Computed values

Within HSE, SnC2NH8I3 (space group Pm) is found to have a theoretical minimum vertical gap between the valence and conduction bands of 1.38 eV. Within HSE, MgAs2O4 (space group P42/mbc) is found to have an atomic volume of 14.1 Å³ per atom. A (1 1 0)-oriented surface of (NO)(BF4) (space group Pnma) was studied in r2SCAN+rVV10, where its surface formation energy equals 0.23 J m⁻². Within r2SCAN+rVV10, a (1 0 1)-oriented surface of NdBiBr (space group P4/nmm) is found to have an E_vac − EF of 3.67 eV.